Computed values

Crystal	System	Functional	Remark	Result
reaction AlCl2* + CuI* → AlCl2I* + Cu* on Al/Cu-terminated η2-CuAl(001) (axes b < c < a)	-	harmonic transition-state theory on rev-vdW-DF2	this method missed its lab check on barriers; the saddle is only one stage's, and another may be higher; DFT didn't follow the whole path	log10 of the forward rate constant in s⁻¹ (200 °C, per site at unit coverages) 8.0; log10 of the forward rate constant in s⁻¹ (300 °C, per site at unit coverages) 8.7; log10 of the forward rate constant in s⁻¹ (400 °C, per site at unit coverages) 9.3; log10 of the backward rate constant in s⁻¹ (300 °C, per site at unit coverages) 11.7
SiH2Cl2 adsorbed on fluorinated anatase TiO2(001), with 4.7 terminal F per nm²	coverage 0.78 per nm², intact	ωB97M-V//r2SCAN+rVV10	not checked against measurements; partly dissociated, with a bond stretched by over 18%; the real surface's reconstruction is left out; at best metastable, as a reacted form is lower in r2SCAN+rVV10	adsorption energy (negative if bound) -0.84 eV